Computed values

| Compound | Space group | System | Method | Remark | Result | experimental value |
|---|---|---|---|---|---|---|
| HgCdTl4Si2Se8 | P-42m | - | SCAN | - | cell volume per atom 27.3 A^3/atom | - |
| Mn2BiF9 | P-3m1 | - | PET-OMat-S (machine-learned potential) | without LO-TO splitting | highest Γ-point phonon frequency 507 1/cm | - |
| Y3CuO | P4/mbm | - | DFT (PBEsol) | - | cell volume per atom 19.7 A^3/atom | - |
| PbCa3O4 | Pm-3m | - | SCAN+rVV10 | - | hole effective mass (harmonic mean over directions) 0.120 mₑ | - |
| Zr5MoN5 | C2/m | - | MS-B86bl | doubtful: it includes the strain energy of another functional's geometry | enthalpy of formation -1.22 eV/atom | - |
| Sn2PbSe2Te | P3m1 | - | B1WC | doubtful: the cell may not be fully relaxed | calculated bandgap energy 0.39 eV | - |
| AuPdV | Pmmm | +2% axial strain in the [001] direction | HSE06 hybrid DFT | - | calculated bandgap energy 0.00 eV | - |
| Pt7Ni3 | C2/m | spins ferromagnetic | BEEF-vdW | doubtful: it includes the strain energy of another functional's geometry | enthalpy of formation -0.05 eV/atom | Pt0.7Ni0.3 (alloy, Fm-3m): formation enthalpy = -7.238 kJ/mol (298 K, solid solution, from solid Pt and Ni) |
| Zn3Pb4Se7 | R3m | - | DFT (PBEsol) | - | density of states N(E) averaged over approximately E_F ± 0.4 eV 0.095 states/eV per atom | - |
| NbTaHf | P3m1 | - | sX-LDA | - | calculated bandgap energy 0.00 eV | - |
| Ni5Ru | Cmmm | - | DFT (PBEsol) | - | cell volume per atom 10.9 A^3/atom | - |
| Mg2Al2Se5 | P-3m1 | at 2 GPa | PBEsol+D3(BJ) | - | hole effective mass (harmonic mean over directions) 0.588 mₑ | - |
| Ga9Mn3Y | C2/m | +1.5% axial strain in the [001] direction | DFT (PBEsol) | - | magnetic moment per atom 0.35 μB per atom | - |
| Zn7Se6Te | R3m | - | Stillinger-Weber (force field) | - | cell volume per atom 23.7 A^3/atom | - |
| ZrPb2O2Se2 | I4/mmm | - | DFT (PBEsol) | without LO-TO splitting | highest Γ-point phonon frequency 401 1/cm | - |
| LaGa2Si2 | P-3m1 | - | SevenNet-0 (machine-learned potential) | - | elastic stiffness c11 89.82 GPa; elastic stiffness c12 49.92 GPa; elastic stiffness c13 58.10 GPa; elastic stiffness c33 89.54 GPa; elastic stiffness c44 -17.53 GPa | - |
| ilmenite-type NbLiO3 | R-3 | +0.75% axial strain in the [1-100] direction | RS-DDH | - | calculated bandgap energy 6.16 eV | unstrained NbLiO3 (ferroelectric, R3c): optical gap = 3.78 eV (direct, optical absorption) |
| Tl3SeO4F | I4/mcm | - | r2SCAN meta-GGA | - | enthalpy of formation -1.14 eV/atom | - |
| BiGa2Pd8 | C2/m | - | SevenNet-0 (machine-learned potential) | - | incompressibility 120 GPa | - |
| Sc4AsS4 | I4/m | - | MACE-MPA-0 (machine-learned potential) | without LO-TO splitting | highest Γ-point phonon frequency 279 1/cm | - |
| AlCo3Mo2 | Cmmm | - | PET-OMat-S (machine-learned potential) | - | enthalpy of formation -0.11 eV/atom | - |
| GaCu2Ca | R-3m | - | r2SCAN meta-GGA | - | mass density 5.198 g/cm^3; mean nearest-neighbour distance 2.552 Å; a-axis lattice constant 4.198 Å; unit-cell parameter c 14.88 Å; ⟨d_NN⟩ (Ga site, 6-fold coordination) 2.452 Å | - |
| InAg4Sc5 | P4/mmm | under biaxial strain of +1.5% in the (001) plane | vdW-DF3-opt1 | - | cell volume per atom 20.0 A^3/atom | - |
| NiEuGe3 | I4mm | - | DFT (PBEsol) | - | cell volume per atom 17.9 A^3/atom | - |
| Mo2P | I4/mcm | - | PET-OMAD-S (machine-learned potential) | - | lowest zone-centre optic mode frequency (negative when imaginary) 144.3 1/cm | - |
| MoPt4Ni3 | I4/mmm | at 1.5 GPa | r2SCAN meta-GGA | - | density of states N(E) averaged over approximately E_F ± 0.2 eV 1.273 states/eV per atom | - |
| AlCuTi4 | P4/mmm | - | LAK | - | density of states N(E) averaged over approximately E_F ± 0.2 eV 0.755 states/eV per atom | - |
| MoTa3N2 | P-3m1 | P-3m1 ordered phase, 12% dissimilar pairs | DFT (PBEsol) | - | density of states N(E) averaged over approximately E_F ± 0.4 eV 0.518 states/eV per atom; ΔE relative to the P3m1 configuration 2.734 meV/atom | - |
| AgBaF6 | C2/m | - | r2SCAN meta-GGA | - | cell volume per atom 14.8 A^3/atom | - |
| TiHfGe | P4/nmm | - | LAK | doubtful: it includes the strain energy of another functional's geometry | enthalpy of formation -0.64 eV/atom | - |
| Nb3Si2 | P4/mbm | under biaxial strain of -0.8% in the (100) plane | MACE-MPA-0 (machine-learned potential) | - | cell volume per atom 15.5 A^3/atom | - |
| NiFeLa2O6 | R-3 | - | SCAN | doubtful: the run may have ended in a false, metastable or unconverged electronic or spin state | density of states N(E) averaged over approximately E_F ± 0.2 eV 0.481 states/eV per atom; spin polarization near E_F -100 %; largest local magnetic moment (spin contribution) 1.956 Bohr magnetons | - |